transition-state theory with Eckart tunneling on ωB97M-V//ωB97X-D3(BJ) gives Ga(C<sub>2</sub>H<sub>5</sub>)<sub>3</sub> + NH<sub>2</sub> → Ga(C<sub>2</sub>H<sub>4</sub>)(C<sub>2</sub>H<sub>5</sub>)<sub>2</sub> + NH<sub>3</sub> (abstraction, gas phase) (remark: overstated, as the saddle lies below the reactants) a log10 of the reaction probability per collision (100 °C, high-pressure limit) of 0.0, a log10 of the reaction probability per collision (200 °C, high-pressure limit) of -0.1, a log10 of the reaction probability per collision (300 °C, high-pressure limit) of -0.5 and a log10 of the reaction probability per collision (400 °C, high-pressure limit) of -1.0. transition-state theory on rev-vdW-DF2//r2SCAN+rVV10 gives the etch step *Ru + *Br → RuBr(g) (the Ru is an adatom, and takes Br from the terrace) on Ru(10-10) bearing 1.1 terrace Br per nm² (0.92 nm² cell) (remark: not checked against measurements; another form of the site takes a further ligand with no barrier; its electronic state is in doubt; r2SCAN+rVV10's magnetism here may be an artefact; the products lie above the transition state) a log10 of the rate constant of crossing the barrier in s⁻¹ (25 °C) of 5.5, a log10 of the rate constant of crossing the barrier in s⁻¹ (250 °C) of 8.5 and a log10 of the rate constant of crossing the barrier in s⁻¹ (600 °C) of 10.1.